Within LAK, Ni6TiSi3Ge (Amm2, orthorhombic) is found to have a mean density of states in a window of roughly ±0.4 eV centred on EF of 0.517 states/eV per atom.
Within HSE06, nitrogen replacing oxygen (N_O) (site 2 of 3) in Ba2Ir3O8 (C2/m, monoclinic) (1 in 16) (remark: doubtful: the average over energy may be far from the value at the Fermi level itself, and can even change the other way) is found to have a mean density of states in a window of roughly ±0.4 eV centred on EF of 0.188 states/eV per atom.